Calculated properties

Crystal  Symmetry  Functional  Atomic volume [Å3/atom]
Hf4AlSnC2  P-6m2  r²SCAN  16.9